Simulation summary

Q: What does DFT (PBEsol) give for Ga4AlP5 (R3m)?
A: The E$_{f}$ is -0.44 eV atom⁻¹.

Task: estimate the PET-OMAD-S (machine-learned potential) result for ordered Ga$_{0.25}$Al$_{0.75}$As (Cm).
Answer: bulk modulus 69 GPa

Q: What does DFT (PBEsol) give for Al3 Ga2 P2 Sb3 (R3m)?
A: The E$_{f}$ is -0.21 eV atom⁻¹.

Q: What does PET-MAD-S 1.6 (machine-learned potential) give for Ag5 Al1 (P4/mmm) (at 6 GPa) (remark: without LO-TO splitting)?
A: The ω$_{max}$(Γ) is 280 cm^-1.